First-principles data

At the ωB97M-V/SMD//B3LYP-D4 with no outer waters level, [AuCl₃(OH)]⁻ in aqueous solution (SP-4 geometry, singlet spin state) shows an Au–Cl Wiberg bond index of 0.45 and a bond order between gold and coordinated OH⁻ from Wiberg analysis of 0.45.